{"formula": "α-Al2O3", "case": "Ru diffusing interstitially, path: the lowest for long-range travel along one line, charge +2", "xc": "r2SCAN meta-GGA", "remark": "not checked against measurements", "lowest eigenvalue of the saddle-point elastic dipole tensor relative to the orientation-averaged ground state (positive for lattice expansion) [eV]": 3.2, "intermediate principal value of the saddle-point elastic dipole tensor relative to the orientation-averaged ground state (positive = expansive) [eV]": 11.6, "highest principal value of the activation elastic dipole tensor (saddle point minus orientation-averaged ground state, positive for expansion) [eV]": 14.4}
{"formula": "the gas-phase reaction MoCl5(py) → MoCl5 + pyridine", "case": "py: pyridine", "xc": "a collision-limit estimate on ωB97M(2)//PBE0-D3(BJ)", "remark": "not checked against measurements", "upper-bound log10 k(p→∞) at 200 °C, with k in s⁻¹": 5.9, "upper-bound log10 k(p→∞) at 300 °C, with k in s⁻¹": 8.1, "upper-bound log10 k(p→∞) at 400 °C, with k in s⁻¹": 9.7}